amorphous phase of In-Ga-Zn-O with 1:3:6 cation stoichiometry, Zn atom (neighbours O at 1.90, 1.91, 1.98 and 2.06 Å; nearest metal Ga at 2.87 Å; 2.47 Å from the defect) at an O vacancy (charge +2; the missing O was bonded to 1 In and 3 Zn; nearest metals Zn at 2.0 Å, Zn at 2.0 Å, In at 2.4 Å, Zn at 2.5 Å and Zn at 2.9 Å) | r²SCAN ΔSCF (remark: not checked against measurements; a learned potential made the glass; without the cell's charged background, about 0.2 eV higher per unit of positive charge) | Zn 2p XPS binding energy shift vs. the mean over Zn atoms in the defect-free film: 0.29 eV
Ru [Fm-3m], in tension along [211], other stresses relaxed | r²SCAN (remark: past the first instability in r2SCAN) | lateral strain in the [01-1] direction at 20% elongation: -3.9 % | lateral strain in the [01-1] direction at 21.2% elongation: -4.1 % | lateral strain in the [01-1] direction at 22.5% elongation: -4.2 %
single Cl-for-O substitution in an amorphous oxide with cation composition In:Ga:Zn = 3:2:1, at an O site originally bonded to Ga at 1.86 Å, Ga at 1.95 Å, In at 2.15 Å, Fermi level at the conduction band minimum, against ½Cl2 and ½O2 | HSE06 (remark: a learned potential made the glass; not checked against measurements; one site in one model; includes a lasting rearrangement of the glass) | formation energy at charge +1: 0.99 eV
RuF5* → RuF4* + F* over Al-terminated RuAl(100) in the presence of 5.6 CH3 per nm², 1.07 nm² cell | harmonic transition-state theory on r²SCAN+rVV10//rev-vdW-DF2 (remark: the same calculation in rev-vdW-DF2 missed its lab check on clean surfaces' barriers; the layer rearranges into a higher form than its reference, and a lower one may exist; any barrier to entering the layer is left out) | log₁₀ of the reaction probability per gas-surface collision at 300 °C, without blocking by the layer: 0.0
cassiterite (SnO2), Mg incorporated on the Sn sublattice, net spin 1 μB at charge -1 and 0 μB at charge -2 | r²SCAN (remark: from an extrapolated curve; such barriers missed their lab check, and real ones can be far lower) | Marcus barrier for electron capture in charge state -1: 0.41 eV | classical barrier for hole capture at charge state -2 (configuration-coordinate diagram): 0.03 eV | Eb (Marcus), hole capture, q = -2: 0.02 eV
(0001) face of alpha-phase Al2O3, hydroxylated to 5.1 terminally bound and 5.1 bridge-bonded OH per nm², N atom (in C4H13N2Si; bonded to 2 C and Si) of the adsorbed product of the step O-H* + SiH(NMe2)3 → O-SiH(NMe2)2* + HNMe2, coverage 0.73 per nm² | r²SCAN+rVV10 (remark: the product may have lower forms) | internuclear distance of the nitrogen-carbon bond: 1.45 Å | internuclear distance of the nitrogen-silicon bond: 1.70 Å | Δz above the uppermost heavy atom of the adsorbate-free surface: 2.6 Å
aqueous conversion of [Ba(C4H4O6)(OH)(H2O)5]⁻ (dodecahedral, singlet, ligand bound by 2 carboxyl O, protonated at alcohol O ×2) to [Ba(C4H4O6)(OH)(H2O)6]⁻ (capped square antiprismatic, singlet, ligand bound by 2 carboxyl O, protonated at alcohol O ×2), balanced by liquid water; ligand, in any protonation state: L-tartrate | ωB97M-V/SMD//B3LYP-D4 with 12 explicit outer waters and a learned potential's vibrations (remark: not checked against measurements; unsure by about 10 kJ/mol) | standard free energy change ΔG° at 25 °C: 24.0 kJ mol⁻¹
SiH3N(CH3)2* → SiH2N(CH3)2* + H* over Si-terminated TaSi2(10-12) in the presence of 7.9 CH3O per nm², 1.53 nm² cell | r²SCAN+rVV10//rev-vdW-DF2 (remark: the same calculation in rev-vdW-DF2 missed its lab check on clean surfaces' barriers; the layer has a lower arrangement that the search missed; the surface itself rearranges; counts from the reactant's rearranged layer; the top may be too high, as its layer is in a higher form than the reactant's; the search may have missed a lower arrangement of the layer; may include a further rebuilding of the surface) | energy of the activated complex relative to the reactant in the gas phase: 0.38 eV
AlI3(ads) → AlI2(ads) + I(ads) on Al3Ti(110) (Al termination, F precoverage 15.0 nm⁻²), 1.4 nm² cell | optB88-vdW//rev-vdW-DF2 (remark: the same calculation in rev-vdW-DF2 missed its lab check on clean surfaces' barriers; the layer has a lower arrangement that the search missed; the surface itself rearranges; the layer rearranges into a higher form than its reference, and a lower one may exist; may include a further rebuilding of the surface; only an estimate, as no saddle converged; it binds differently on the clean surface) | transition-state destabilisation relative to the clean surface, both energies referenced to the gas (positive = less stable): 2.36 eV
one hafnium atom incorporated on the silicon sublattice of ScSi at 2.1 Å below the scandium-terminated (010) face, axes c < a < b, Hf relaxes off the site | BEEF-vdW on rescaled rev-vdW-DF2 geometries (remark: the same calculation in rev-vdW-DF2 missed its lab check on pure metals; a host atom moved far off its site) | E_sub (Hf replacing Si, solid Hf and Si as references): 3.12 eV
free-standing Hf0.5Zr0.5O2 slab (parent phase: monoclinic P21/c, orientation: (-111), cation layers: 6), Hf and Zr in alternate planes, bare, doped with 1 Ba for Hf and 1 O vacancy per 44 Å² cell, dopants in the middle layers | PBEsol on r²SCAN+rVV10 geometries (remark: not checked against measurements) | Ba incorporation energy per Ba (rock-salt BaO in, monoclinic HfO2 out): 1.746 eV per Ba | abs. change in face-to-face E_vac offset (doped vs. undoped): 0.23 eV
bare Ta(110), surface Ta atom (bonded to 10 Ta, and to N of the adsorbate; 0.3 Å above the adsorbate-free surface's top heavy atom) beside intact adsorbed SiMe3(NMe2), coverage 0.81 per nm² | r²SCAN+rVV10 | shortest Ta-Ta bond distance: 2.84 Å | largest bonded Ta–Ta distance: 3.46 Å | Ta(surface)-N(adsorbate) bond distance: 2.39 Å
third transition state in the aqueous cleavage of the Si-Si bond of SiH2-Si on an edge of a ten-atom cage cut from silicon and capped with H, as on a (100) face (a cluster model of silicon) by F⁻ with NH4⁺, 3 further explicit waters, etchant at 1 mol/L, its parts already together, associative path; at this point: Si-O forms and H transfer | ωB97M-V/SMD//B3LYP-D4 | intrinsic atomic orbital (IAO) charge on the Si center: 0.94 e | IAO atomic charge on the departing Si atom: -0.21 e | Wiberg index of the developing Si···O bond: 0.41
otherwise clean GaAs(110), reaction Ga(C2H5)2* → GaC2H5* + H* + C2H4(g) (β-hydride elimination; the group's β H atom goes to a surface Ga atom that is three or more bonds from its site) at two bonded surface atoms (Ga-H and As-Ga(C2H5)2), 1.35 nm² cell | r²SCAN+rVV10 | zero-point vibrational energy correction to the barrier height: -0.17 eV | zero-point vibrational energy (ZPVE) correction to the reaction energy for forming the separated products: -0.21 eV
(0001) face of beta-Si3N4 bearing 6.0 OH and 6.0 NH species per square nanometre, C atom (bonded to 2 H, C and Ga; one of 3 alike) of intact adsorbed GaEt3, coverage 0.67 per nm² | r²SCAN ΔSCF on r²SCAN+rVV10 geometries (remark: its lab check passed, but had no case like this; the surface is metastable, as it has a lower form) | binding energy Eb of the carbon 1s level with respect to the vacuum level of the surface without adsorbates (calibrated to one measured line): 288.61 eV
clean InAs(110) surface, etch step (*AsH)(*Cl)InCl2 → the surface without it + InCl3(g) (InCl3 leaving; once the site has reacted with 3 HCl), 1.57 nm² cell | HSE06-D3(BJ)//r²SCAN+rVV10 (remark: not checked against measurements; it's only for a move to another site; the saddle may be that of another motion) | kinetic barrier: 0.64 eV | ETS − E_products(ads): 0.64 eV | Ea,overall (largest rise from any state to a later one, incl. desorption): 2.05 eV
amorphous phase of In-Ga-Zn-O with 1:1:2 cation stoichiometry, O atom (bonded to 1 Ga and 3 Zn; 3.55 Å from the defect) at an O vacancy holding one H (charge -1; as H on metal; the missing O was bonded to 1 Ga and 2 Zn; nearest metals Zn at 1.6 Å, Ga at 1.7 Å, Zn at 2.1 Å, Zn at 3.2 Å and Ga at 3.3 Å) | r²SCAN (remark: not checked against measurements; a learned potential made the glass; it may ionize in a larger cell; metals trap two of the electrons, and in HSE06 such forms are almost never as stable as charge +1; without the cell's charged background, about 0.2 eV higher per unit of positive charge; with the core hole its sign may differ) | initial-state O 1s core-level binding energy shift relative to the O average in the defect-free film: 0.15 eV | initial-state oxygen 1s core-electron binding energy minus that of the same atom without the defect: -0.02 eV
monoclinic HfO2 [P21/c], In on Hf's site next to Nb on Hf's site, charge -1, spin 1/2, about C1 symmetry, nucleus: Hf with 7 O at 2.05 to 2.25 Å, 3.3 Å from the atom with the most spin | PBEsol on HSE06 geometries | site spin magnetisation (Voronoi-cell integration): 0.001 electrons
gas-phase ion-pair formation e⁻ + Ru(NH2)(hfac)(CO)2 → Ru(NH2)(hfac)(CO)⁻ + CO⁺ + e⁻, hfac: hexafluoroacetylacetonato | B2GP-PLYP-D3(BJ)//ωB97X-D3(BJ) (remark: not checked against measurements) | reaction threshold energy from thermochemistry at 0 K: 13.20 eV
free-standing (100) slab of polar orthorhombic (Pca21) ZrO2 with 6 cation layers, polar axis c, 1×2 cell, bare, doped with 1 Mg for Zr and 1 O vacancy per 51 Å² cell, dopants in the outermost cation layer | r²SCAN+rVV10 (remark: not checked against measurements; the doped film is only metastable) | average bond-vector change from doping in cation layer 1, counting from the doped side: 0.55 Å | average bond-vector change from doping in cation layer 2, counting from the doped side: 0.13 Å | average bond-vector change from doping in cation layer 3, counting from the doped side: 0.04 Å | average bond-vector change from doping in cation layer 4, counting from the doped side: 0.01 Å | average bond-vector change from doping in cation layer 5, counting from the doped side: 0.01 Å | average bond-vector change from doping in cation layer 6, counting from the doped side: 0.01 Å
the reaction Ti(CH3)Cl3* + Si* → Ti(CH3)Cl2* + SiCl* on Si-terminated C54-TiSi2(111) precovered with 8.8 Si per nm², 1.36 nm² cell | harmonic transition-state theory on RPBE//rev-vdW-DF2 (remark: the barrier may be too low, as DFT didn't follow the whole path; DFT didn't follow the whole path; may be too fast, as any rise to the separated fragments isn't counted) | log10 of the forward rate constant in s⁻¹ at 200 °C, per site at unit coverages: 9.8 | log10 of the forward rate constant in s⁻¹ at 300 °C, per site at unit coverages: 10.3 | log10 of the forward rate constant in s⁻¹ at 400 °C, per site at unit coverages: 10.6
reaction MoCp(CO)2(NO)* → Mo(CO)2(NO)* + (Cp)* on Mo(321) precovered with 10.8 H per nm², 1.67 nm² cell | r²SCAN+rVV10//rev-vdW-DF2 (remark: the same calculation in rev-vdW-DF2 missed its lab check on clean surfaces' barriers; the barrier may be far too high, as the path may not begin at the reactant's lowest pose; only an estimate, as no saddle converged; the clean surface's value is doubtful) | transition-state destabilisation relative to the clean surface, both energies referenced to the gas (positive = less stable): 3.14 eV
gas-phase dissociative ionization e⁻ + MoCl4(OMe) → MoCl4 + OCH3⁺ (rearranged) + 2 e⁻ | CCSD(T)//ωB97X-D3(BJ) (remark: not checked against measurements; some of this molecule's thresholds have a large triples correction) | reaction threshold energy from thermochemistry at 0 K: 9.56 eV
diamond (C), Si-vacancy complex (V_C–Si_C), charge +1, spin 1/2, about C2h symmetry, nucleus: Si with 6 C at 1.98 to 2.00 Å, part of the defect, 1.98 Å from the atom with the most spin | HSE06 (remark: the isotropic part lacks core polarization) | ²⁹Si principal hyperfine coupling constant (smallest in magnitude): 101 MHz | ²⁹Si A-tensor principal component of second-largest magnitude: 104 MHz | largest-magnitude principal component of A(²⁹Si): 109 MHz
the product complex of the gas-phase protolysis Ru(Me-amd)2(CO)2 + H2O2 → Ru(Me-amd)(OOH)(CO)2 + HMe-amd, singlet; HMe-amd: N,N'-dimethylacetamidine, Me-amd: N,N'-dimethylacetamidinate | ωB97X-D3(BJ) | relative entropy at 298 K and 1 bar (vs. separated reactants): -187.2 J/(mol K) | total Hirshfeld charge of the reactant 1 fragment: 0.22 e
TaN [P-62m], dissolved Be, rich limits set by the pure elements or spontaneous vacancies, ignoring other compounds | RPBE on r²SCAN geometries (remark: not checked against measurements; may not be converged with the cell's size; this route is in doubt) | activation energy for interstitial diffusion at equilibrium under Ta-rich conditions, referenced to the most stable site: 3.80 eV | activation energy for interstitial diffusion at equilibrium under N-rich conditions, referenced to the most stable site: 5.77 eV
amorphous phase of In-Ga-Zn-O with 2:1:3 cation stoichiometry, O atom (bonded to 2 In and 2 Zn; 3.37 Å from the defect) at an O vacancy holding one H (charge -1; as H on metal; the missing O was bonded to 3 In; nearest metals In at 2.1 Å, In at 2.6 Å, In at 2.6 Å, Ga at 2.6 Å and Ga at 3.1 Å) | HSE06 on r²SCAN geometries (remark: such values missed their lab check; a learned potential made the glass; the structure isn't a minimum in HSE06; it may ionize in a larger cell; metals trap two of the electrons, and in HSE06 such forms are almost never as stable as charge +1) | ¹⁷O QCC (C_Q): -2.05 MHz
WZ AlN(0001) between (0001)-oriented ruthenium plates with no voltage across them, 8 cation planes thick, hcp Ru strained to fit the film, abrupt single-domain model, with 1/3 N added for each outermost cation at its top interface | PBEsol on r²SCAN+rVV10 geometries (remark: not checked against measurements; such voltages were far off in lab checks, mostly with the wrong sign) | Vbi at D = 0 (top electron barrier minus bottom): -0.37 V
amorphous oxide of Ga and Zn in the atomic ratio 2:1, O atom (bonded to 2 Ga and 1 Zn; 2.45 Å from the defect) at an O vacancy with one H 2.2 Å away (charge -1; as H on metal; the missing O was bonded to 2 Ga and 1 Zn; the metals nearest to the vacant site are Ga at 1.2 Å, Zn at 1.9 Å, Ga at 2.4 Å, Ga at 2.7 Å and Zn at 3.1 Å) | LAK on r²SCAN geometries (remark: such values missed their lab check; a learned potential made the glass; metals trap two of the electrons) | ¹⁷O QCC (C_Q): 3.80 MHz
GaAlAs2 (P-4m2) containing 1.4×10²¹ Zn atoms/cm³ in place of 12.5% of the Al atoms, ordered alloy, periodic array of neutral dopants, at the undoped r2SCAN lattice, no spin-orbit coupling | HSE06 on r²SCAN geometries (remark: not checked against measurements) | εv − εF: 0.271 eV | CBM position above EF: 1.994 eV
O vacancy plus H close to the interface between amorphous Al2O3 and β-phase Ga2O3(-201), 3.3 Å into the β-Ga2O3 from interface 1 | HSE06 (remark: one site in one model; the passivant doesn't stay bonded at the defect; not checked against measurements) | binding energy (positive if bound) relative to interstitial H 4.3 Å into the β-Ga2O3 (Fermi level at the VBM of β-Ga2O3): -0.62 eV | binding energy (positive if bound) relative to interstitial H 4.3 Å into the β-Ga2O3 (Fermi level at mid-gap of β-Ga2O3): -0.62 eV
ZrN [Fm-3m], in uniaxial strain normal to (100), lateral lattice held | r²SCAN (remark: not checked against measurements; approximate; only a few wavevectors were tested) | soft-phonon-limited theoretical strength (true stress): 31.2 GPa | tensile engineering strain at first instability: 10.7 %